First-principles data

CsPbO6I (P312), at 20 GPa
functional: SCAN+rVV10
volume: 14.0 Å³ per atom